formula  symmetry  functional  average distance from the Ni site to its 12 nearest neighbors [Å]
Au2AgNiIn2  C2  PBEsol  2.925
NiPdZn10  C2/m  r²SCAN  2.646
NbNi3Al4  Pm  r²SCAN  2.673
Ni4CuAgAl6  C2/m  r²SCAN  2.655